beta-tungsten diphosphide, nonmagnetic calculation / r²SCAN+rVV10 / density: 9.26 g/cm^3 / cohesive energy: 5.59 eV per atom / DOS(EF): 0.176 per eV per atom [experiment: WP2 (MoP2 type, Cmc21): density 9.17 g/cm³]
Ba2 O5 Y2 [C2/m] / DFT-r2SCAN / density: 5.66 g/cm^3 / energy above the convex hull of competing phases: 56 meV atom⁻¹ / cohesive energy: 6.29 eV per atom
Cu1 Na1 Te1 [P4/nmm] / r²SCAN+rVV10 / density: 5.37 g/cm^3 / energy above the convex hull of competing phases: 30 meV atom⁻¹ / cohesive energy: 3.16 eV per atom
Ir2 Ni1 O6 [P321] / DFT-r2SCAN / density: 10.00 g/cm^3 / energy above the convex hull of competing phases: 61 meV atom⁻¹ / cohesive energy: 4.92 eV per atom / DOS(EF): 0.43 per eV per atom
Pd2GaTe [P21/c] / DFT-r2SCAN / density: 8.94 g/cm^3 / energy above the convex hull of competing phases: 32 meV atom⁻¹ / cohesive energy: 3.83 eV per atom / DOS(EF): 0.33 per eV per atom
La7GaNb24O72 [P1] / DFT-PBEsol / density: 5.10 g/cm^3 / energy above the convex hull of competing phases: 29 meV atom⁻¹
Cu1 Ge24 Mo1 P6 Si32 [P1] / DFT-r2SCAN / density: 3.72 g/cm^3 / energy above the convex hull of competing phases: 111 meV atom⁻¹ / cohesive energy: 4.21 eV per atom / DOS(EF): 0.00 per eV per atom
Fe1 Ge1 Re2 [I-4m2] / DFT-r2SCAN / density: 15.07 g/cm^3 / energy above the convex hull of competing phases: 302 meV atom⁻¹ / cohesive energy: 5.63 eV per atom / DOS(EF): 0.70 per eV per atom
Cl1 S1 Sc1 [Pmmn] / optB86b-vdW / density: 2.72 g/cm^3 / energy above the convex hull of competing phases: -1 meV atom⁻¹
Y20MnSi11 [Amm2] / DFT-r2SCAN / density: 4.46 g/cm^3 / energy above the convex hull of competing phases: 24 meV atom⁻¹ / cohesive energy: 4.98 eV per atom / DOS(EF): 0.49 per eV per atom
scheelite-type strontium tungsten oxide / r²SCAN+rVV10 / density: 6.45 g/cm^3 / energy above the convex hull of competing phases: -106 meV atom⁻¹ / cohesive energy: 6.55 eV per atom [experiment: density 6.372 g/cm³ (tetragonal, X-ray)]
Cu4 Mg1 Nd1 [F-43m] / DFT-r2SCAN / density: 7.31 g/cm^3 / energy above the convex hull of competing phases: 0 meV atom⁻¹ / DOS(EF): 0.44 per eV per atom